Simulation summary

Compound & Case & Theory & Remark & Harmonic wavenumber of the highest localised defect vibration (host immobilised) [cm-1] & Bader effective charge of that F [e] \\
\hline
interstitial F in a-InGaZnO$_4$ cooled at a rate of 3 K ps⁻¹ & fluorine incorporated as fluoride, binding gallium at 1.93 Å and two zinc atoms at 2.12 and 2.23 Å, defect charge -1 & r2SCAN meta-GGA & a learned potential made the glass & 401 & -0.80 \\